ordered Hf₀.₅Zr₀.₅N (P6̄m2) by HISS → elastic constant C33 627.8 GPa, elastic constant C44 135.7 GPa, Poisson's ratio (Hill average) 0.237
Nb₂ZrHfN₄ (P3m1) by PBEsol → elastic constant C33 572.8 GPa, elastic constant C44 142.4 GPa, Poisson's ratio (Hill average) 0.266, longitudinal speed of sound in a polycrystal 7.375 km/s, transverse speed of sound in a polycrystal 4.162 km/s, elastic Debye temperature 620.0 K
Sc2As (P4/nmm) by PBEsol → elastic constant C33 218.5 GPa, elastic constant C44 58.63 GPa, Poisson's ratio (Hill average) 0.227, longitudinal speed of sound in a polycrystal 6.036 km/s, transverse speed of sound in a polycrystal 3.588 km/s, elastic Debye temperature 441.6 K
AuBa₂O₂Br (R3̄m) by PBEsol → elastic constant C33 65.09 GPa, elastic constant C44 12.05 GPa, Poisson's ratio (Hill average) 0.361, longitudinal speed of sound in a polycrystal 3.221 km/s, transverse speed of sound in a polycrystal 1.503 km/s, elastic Debye temperature 169.7 K